Task: estimate the PBEsol+SOC result for tetragonal As4 Be1 Mg1 Pb1 Sn1 (I-4, #82) (remark: doubtful: it includes the strain energy of another functional's geometry).
Answer: mixing energy relative to MgBeSn2As4 and MgBePb2As4 in the I-4 structure 5.382 meV/atom